Computed values

Task: estimate the r²SCAN+rVV10 result for tetragonal Rb2HfI4Br2 [I4/mmm, #139].
Answer: field gradient Vzz (Br) 11.1 ×10²¹ V/m², field gradient's asymmetry (Br) 0.00, quadrupole coupling size (Br) 82.6 MHz and highest NQR line (Br) 41.3 MHz

Task: estimate the r²SCAN+rVV10 result for monoclinic ZnAs2O4 [P21/c, #14].
Answer: field gradient Vzz (Zn) 2.80 ×10²¹ V/m², field gradient's asymmetry (Zn) 0.82, quadrupole coupling size (Zn) 8.25 MHz and highest NQR line (Zn) 2.25 MHz